Simulation summary

r2SCAN gives BAs (space group F4̄3m) (tensile loading in the [110] direction, uniaxial stress state) a volumetric strain at a tensile strain of 1% of 0.7 %, a volumetric strain at a tensile strain of 2.5% of 1.9 %, a volumetric strain at a tensile strain of 5% of 3.7 %, a volumetric strain at a tensile strain of 7.5% of 5.6 %, a volumetric strain at a tensile strain of 10% of 7.3 % and a volumetric strain at a tensile strain of 12.5% of 9.0 %.
HSE06 (partly with r²SCAN force constants) + T-matrix and Boltzmann transport predicts that F at the O position in monoclinic Ga₂O₃ (3-fold O site, two of its bonds to octahedral Ga, q = +1, without phonon-carrier scattering, defect density 1e20 cm⁻³) (remark: the same calculation in r2SCAN missed its lab check on dopants that give free carriers) has a mode-averaged phonon scattering rate at 1.5 THz due solely to defect-induced mass disorder of 0.00068 ns⁻¹, a mode-averaged phonon scattering rate at 2 THz due solely to defect-induced mass disorder of 0.0024 ns⁻¹, a mode-averaged phonon scattering rate at 3 THz due solely to defect-induced mass disorder of 0.0090 ns⁻¹, a mode-averaged phonon scattering rate at 4 THz due solely to defect-induced mass disorder of 0.050 ns⁻¹ and a mode-averaged phonon scattering rate at 6 THz due solely to defect-induced mass disorder of 0.42 ns⁻¹.
ωB97M-V/SMD//B3LYP-D4 with no outer waters predicts that aqueous C4H14N3⁺ (singlet, protonated at amine N; ligand, in any protonation state: diethylenetriamine) has a highest occupied orbital eigenvalue ε_H of -9.642 eV, a lowest unoccupied MO energy (orbital may be spatially diffuse) of 1.203 eV, a ΔE_solv (continuum model) of -244.8 kJ/mol and a dipole moment μ about the centre of mass of 1.46 D.
binary-encounter-Bethe (BEB) theory on Hartree-Fock orbitals with an ωB97M-V threshold gives gaseous GeMeCl (name: chloro(methyl)germanium) (remark: not checked against measurements) an electron-impact total ionization cross section (TICS) at 10 eV of 0.192 Å², an electron-impact total ionization cross section (TICS) at 12 eV of 0.632 Å², an electron-impact total ionization cross section (TICS) at 15 eV of 1.91 Å², an electron-impact total ionization cross section (TICS) at 20 eV of 4.32 Å², an electron-impact total ionization cross section (TICS) at 30 eV of 7.42 Å² and an electron-impact total ionization cross section (TICS) at 50 eV of 9.61 Å².
rev-vdW-DF2 gives HfCp2Me2 adsorbed on Ru(0001), with a quarter layer of O in hcp hollows (2×2) (coverage 0.99 per nm², intact) (remark: not checked against measurements; at best metastable, as a reacted form is lower in r2SCAN+rVV10) an energy of adsorption, negative when adsorption is favorable of -1.51 eV.
HSE06 (partly with r²SCAN force constants) + T-matrix and Boltzmann transport gives F at the P position in GaP (charge-neutral defect, F relaxed from the lattice site to an interstitial-like position next to a vacancy) (remark: the same calculation in r2SCAN missed its lab check) a k_L (300 K, defect conc. 1e17 cm⁻³) of 113 W/mK, a phonon thermal conductivity at room temperature and a defect density of 1 × 10¹⁸ cm⁻³ of 105 W/mK, a lattice heat conductivity for 1 × 10¹⁹ defects per cubic centimeter at room temperature of 73.2 W/mK, a lattice heat conductivity for 1 × 10²⁰ defects per cubic centimetre at room temperature of 33.6 W/mK and a κ_L at room temperature with 1 × 10²¹ defects/cm³ of 13.7 W/mK.
r2SCAN gives a Zn atom (bonded to 4 O; 3.99 Å from the defect) at an O vacancy (charge 0; the missing O was bonded to 1 Ga and 3 Zn; nearest metals Zn at 1.5 Å, Ga at 1.7 Å, Zn at 2.0 Å, Zn at 3.1 Å and Zn at 3.2 Å) in amorphous gallium zinc oxide with an atomic Ga:Zn ratio of 1:2 (remark: such values missed their lab check; a learned potential made the glass) a ⁶⁷Zn NQCC (C_Q) of -32.9 MHz and an asymmetry parameter η of the electric field gradient tensor of 0.46.
DD-PBE0 on HSE06 geometries predicts that W on Hf's site in monoclinic HfO2 (space group P21/c) (charge -1, spin 3/2, about C1 symmetry, nucleus: Hf with 7 O at 2.05 to 2.26 Å, 3.37 Å from the atom with the most spin) (remark: hardly checked against measurements for such a metal; the isotropic part lacks core polarization) has an A_iso(¹⁷⁷Hf) of 5.28 MHz and a ¹⁷⁷Hf anisotropic hyperfine parameter b (A∥ = a + 2b) of -0.14 MHz.
r²SCAN+rVV10//rev-vdW-DF2 predicts that the reaction Al(CH3)3Br* + MoO2Br* → Al(CH3)2Br* + MoO2(CH3)Br* on Mo(111) (remark: the same calculation in rev-vdW-DF2 missed its lab check; close to its periodic image, so may depend on the cell's size; only an estimate, as no saddle converged; further bonds break past the saddle) has a barrier height from the separately adsorbed reactants of 0.03 eV.
r2SCAN gives interstitial hydrogen in amorphous gallium zinc oxide (Ga:Zn = 5:1) (E_F at the CBM, referenced to ½H₂) (remark: a learned potential made the glass; the activation energy is too high, to judge by measurements) a standard deviation among samples of the sum E_f(most stable site) + long-range E_m, charge +1 of 0.12 eV.
r2SCAN gives a Zn atom (bonded to 4 O; 2.91 Å from the defect) at interstitial H (charge -1; as H on metal; nearest metals Zn at 1.7 Å, Zn at 1.8 Å, Zn at 2.9 Å, In at 3.0 Å and Ga at 3.6 Å) in low-density amorphous InGaZnO₄ (5.24 g/cm³) (remark: not checked against measurements; a learned potential made the glass; usually not the lowest form at this charge; includes a lasting rearrangement of the glass; without the cell's charged background, about 0.2 eV higher per unit of positive charge; with the core hole its sign may differ) a Zn 1s XPS binding energy shift (initial-state approximation) referenced to the mean of all Zn sites in the defect-free film of -0.24 eV and an initial-state Zn 1s core-level binding energy shift relative to the same atom in the defect-free structure of -0.09 eV.
B3LYP-D4/C-PCM gives the first transition state in the aqueous oxidation of the Si-Si bond of Si(SiH3)2(OH)-SiH3 (a cluster model of silicon) by HO2⁻ (no further explicit waters, etchant at 1 mol/L, multistep oxidation; at this point: Si-O forms and H transfer) a r(Si–Si_leaving) of 2.354 Å, an imaginary frequency magnitude of 163 cm^-1, an interatomic distance r(Si-O) for the developing bond of 2.782 Å and an angle θ between the incipient bond and the bond to the leaving group (LG) of 173 degrees.